crystal & system & theory & remark & minimum activation energy over directions, referenced to bulk diffusion [eV] & difference between grain-boundary and bulk activation energies plus segregation energy (lowest-barrier direction) [eV] \\
\hline
S diffusion along the Σ17 (410)[001] symmetric tilt grain boundary in fcc Cu & - & PBEsol & the same calculation in r2SCAN missed its lab check; may depend on the cell's width & -0.97 & -1.91 \\
Pt diffusion along the coincidence interface of Cu(111) with β-Si3N4(0001) & matched at 9:1 surface cells, rotated by 0°, Si3N4 strained by -0.3% and -0.3% & PBEsol & the same calculation in r2SCAN missed its lab check; an idealized interface; may depend on the cell's width & -0.30 & -0.45 \\